DFT results

EuCl2 [Pnma] / r²SCAN+rVV10 shifted to the HSE06 gap / RI at 589 nm (along a) 1.89 / refractive index for 589 nm light polarised parallel to the b-axis 1.90 / refractive index for 589 nm light polarised parallel to the c-axis 1.90
Ruddlesden–Popper SrDy₂Al₂O₇ / r²SCAN shifted to the HSE06 gap / n⊥c (λ = 589 nm) 1.92 / refractive index for 589 nm light polarised parallel to the c-axis 1.94
triclinic C₁₉H₁₄N₂O₄ [No. 2] / r²SCAN+rVV10 / distance to the convex hull 228 meV per atom / cohesive energy per atom 5.31 eV per atom / density 1.60 g/cc
orthorhombic C₁₂H₈INO₂ [No. 43] / r²SCAN+rVV10 / elastic constant C44 2.3 GPa / elastic constant C55 0.6 GPa / elastic constant C66 4.7 GPa
triclinic Fe₂VS₄ [No. 2] / r²SCAN / formation enthalpy -0.73 eV per atom
tetragonal Cs₂KNbPo₄ [No. 121] / r²SCAN+rVV10 shifted to the HSE06 gap / theoretical onset–gap separation (E_onset − E_gap) 0.02 eV / direct absorption onset at α = 10 μm⁻¹ 2.03 eV / absorption coefficient at 589 nm from direct transitions 12 per μm / ideal solar cell efficiency for a 0.5 μm thick absorber with direct absorption only 30.7 %
La2Ag7Al3 [P2/m] / r²SCAN / ħω_p 4.15 eV / rms Fermi velocity ⟨v_F²⟩^(1/2) 5.57 ×10⁵ m/s / interconnect figure of merit ρλ 17.2 ×10⁻¹⁶ Ω m² / ωp,min 3.69 eV / largest principal value of ωp 4.38 eV / product of resistivity and electron mean free path along the most favourable axis 15.5 ×10⁻¹⁶ Ω m²
Zn3Mn2Ta4O16 [P1] / r²SCAN+U / me* (DOS) 6.7 m_e / effective conduction band density of states (300 K) 4.4e+20 cm⁻³ / separation between the lowest conduction band and the next one of the same spin 1.89 eV / energy offset to the CBM of the other spin channel 0.15 eV / hole effective mass mh* 13 m_e / mh* (DOS) 7.4 m_e
Sc4MnRu5 [P4/mmm] / r²SCAN with spin–orbit coupling / magnetocrystalline anisotropy coefficient 0.25 MJ/m³ / anisotropy energy E_ani 0.25 meV per magnetic atom
Mn2RhIr [I4/mmm] / r²SCAN / main component Vzz of the EFG tensor at Mn -1.05 ×10²¹ V/m² / EFG asymmetry parameter η at the Mn site 0.00 / Mn quadrupolar coupling magnitude 8.40 MHz / maximum manganese nuclear quadrupole resonance (NQR) frequency 2.52 MHz / main component Vzz of the EFG tensor at Rh 4.70 ×10²¹ V/m² / EFG asymmetry parameter η at the Rh site 0.00
ScP3O9 [Cc] / r²SCAN shifted to the HSE06 gap / direct absorption onset at α = 1 μm⁻¹ 7.44 eV / theoretical onset–gap separation (E_onset − E_gap) 0.05 eV / direct absorption onset at α = 10 μm⁻¹ 7.56 eV / absorption coefficient at 589 nm from direct transitions 0.00 per μm / ideal solar cell efficiency for a 0.5 μm thick absorber with direct absorption only 0.0 %
tetragonal Hf₃Fe₂Ag [No. 123] / r²SCAN / electronic density of states N(EF) with SO coupling 0.56 per eV per atom